First-principles data

When CO<sub>2</sub>-III (space group Cmce, No. 64) is calculated with HSE06 with spin-orbit coupling, the valley splitting of the valence edge in HSE06 is 0.000 meV, the share of Rashba's pattern in the conduction edge's spins in HSE06 is 0.00 % and the share of Rashba's pattern in the valence edge's spins in HSE06 is 0.00 %. We ran HSE06 with spin-orbit coupling on (NO<sub>2</sub>)SbF<sub>6</sub> (space group Cmmm, No. 65) and found that its valley splitting of the valence edge in HSE06 is 0.000 meV, its share of Rashba's pattern in the conduction edge's spins in HSE06 is 0.00 % and its share of Rashba's pattern in the valence edge's spins in HSE06 is 0.00 %. When LuBiB<sub>15</sub>C<sub>11</sub>N<sub>15</sub>H<sub>26</sub>Te<sub>3</sub> (space group P1, No. 1) is calculated with HSE06 with spin-orbit coupling, the valley splitting of the valence edge in HSE06 is 0.000 meV and the excess of the least direct gap over the band gap with spin-orbit coupling in HSE06 is 0.02 eV. When CF<sub>4</sub> phase II is calculated with HSE06 with spin-orbit coupling, the valley splitting of the valence edge in HSE06 is 0.000 meV, the share of Rashba's pattern in the conduction edge's spins in HSE06 is 0.00 % and the share of Rashba's pattern in the valence edge's spins in HSE06 is 0.00 %. We ran HSE06 with spin-orbit coupling on Ge<sub>3</sub>As<sub>2</sub>Te<sub>6</sub> (space group C2/m, No. 12) and found that its valley splitting of the valence edge in HSE06 is 0.000 meV, its share of Rashba's pattern in the conduction edge's spins in HSE06 is 0.00 % and its share of Rashba's pattern in the valence edge's spins in HSE06 is 0.00 %. When KCdCl<sub>3</sub> (space group Pnma, No. 62) is calculated with HSE06 with spin-orbit coupling, the valley splitting of the valence edge in HSE06 is 0.000 meV. When Ge2As2Te5 (space group P-3m1) is calculated with HSE06 with spin-orbit coupling, the valley splitting of the valence edge in HSE06 is 0.000 meV, the share of Rashba's pattern in the conduction edge's spins in HSE06 is 0.00 % and the share of Rashba's pattern in the valence edge's spins in HSE06 is 0.00 %. When SrCa<sub>2</sub>Hf<sub>2</sub>O<sub>7</sub> (space group Cmc2<sub>1</sub>, No. 36) is calculated with HSE06 with spin-orbit coupling, the valley splitting of the valence edge in HSE06 is 13 meV and the excess of the least direct gap over the band gap with spin-orbit coupling in HSE06 is 0.00 eV.